Task: estimate the HSE12s result for a tetragonal VAu8(001) slab (I4/mmm, tetragonal) (d_slab = 4.0 Å) (remark: not the ground state; doubtful).
Answer: spin polarisation near the Fermi level -25.30 %

Q: What does HSE06 hybrid DFT give for the (100) surface of SrCo2PAs (I4mm) (3.8 Å film) (remark: doubtful)?
A: The spin polarisation near the Fermi level is 34.64 %.

Q: What does r2SCAN meta-GGA give for an orthorhombic FeCo6Ni2(110) slab (Immm, orthorhombic) (d_slab = 9.3 Å) (remark: doubtful)?
A: The spin polarisation near the Fermi level is -63.18 %.

Task: estimate the DFT (PBEsol) result for a tetragonal MnCu3Al4(110) slab (P4/mmm, tetragonal) (d_slab = 4.1 Å) (remark: doubtful).
Answer: spin polarisation near the Fermi level -23.49 %

Q: What does mBEEF give for tellurium on the sulfur site (site 2 of 8) in trigonal MoVSn2S8 (P3m1, trigonal) (on 1 of 32 sublattice sites) (remark: doubtful: the average over energy may be far from the value at the Fermi level itself, and can even change the other way)?
A: The spin polarisation near the Fermi level is 25.32 %.

Task: estimate the DFT (PBEsol) result for Co substituting for Pd in SrPdAs (P63/mmc) (1 in 8).
Answer: spin polarisation near the Fermi level -15.76 %, net spin moment of the cell 2.461 μB and largest spin moment on one atom 1.477 μB

Task: estimate the r2SCAN meta-GGA result for a neutral vacancy on the strontium sublattice (site 2 of 2) in rhombohedral Sr2IrNi (R3m, rhombohedral) (calculated in a cell of 28 atoms).
Answer: spin polarisation near the Fermi level -31.31 % and largest spin moment on one atom 0.384 μB

Q: What does r2SCAN meta-GGA give for Ba3FeRuO8 (R3m)?
A: The spin polarisation near the Fermi level is 6.44 % and the largest spin moment on one atom is 3.091 μB.

Task: estimate the r2SCAN meta-GGA result for titanium on the europium site in monoclinic EuLaI4 (C2/c, monoclinic) (on 1 of 4 sublattice sites).
Answer: spin polarisation near the Fermi level 43.56 %, net spin moment of the cell 23.67 μB and largest spin moment on one atom 6.989 μB

Q: What does HSE06 hybrid DFT give for a cubic IrCo2Ga(110) slab (F-43m, cubic) (d_slab = 4.1 Å) (remark: doubtful)?
A: The spin polarisation near the Fermi level is -5.93 %.

Task: estimate the BEEF-vdW result for ruthenium on the copper site in orthorhombic SrCuO2 (on 1 of 8 sublattice sites) (remark: doubtful).
Answer: spin polarisation near the Fermi level -11.36 % and net spin moment of the cell 2.549 μB

Q: What does r2SCAN meta-GGA give for a cubic MnAu2Zn(110) slab (Fm-3m, cubic) (d_slab = 8.9 Å) (remark: doubtful)?
A: The spin polarisation near the Fermi level is -6.90 %.

Task: estimate the r2SCAN meta-GGA result for a neutral vacancy on the silicon sublattice in tetragonal CaFe2SiP (I4mm, tetragonal) (calculated in a cell of 25 atoms) (remark: doubtful).
Answer: spin polarisation near the Fermi level -19.72 % and largest spin moment on one atom 2.443 μB

Task: estimate the DFT (PBEsol) result for a tetragonal CrZn4(110) slab (I4/m, tetragonal) (d_slab = 8.4 Å) (remark: doubtful).
Answer: spin polarisation near the Fermi level -10.74 %

Q: What does DFT-LDA give for a (0001)-oriented film of Pt2Cu (approx. thickness 13 Å, Ni instead of the outermost Pt)?
A: The spin polarisation near the Fermi level is -59.36 % and the largest spin moment on one atom is 0.601 μB.

Q: What does HSE06 hybrid DFT give for neutral copper on the titanium site in rhombohedral Cu2Ti3CrS8 (R-3m, rhombohedral) (calculated in a cell of 28 atoms) (remark: not the ground state; doubtful)?
A: The spin polarisation near the Fermi level is 14.82 % and the net spin moment of the cell is 4.849 μB.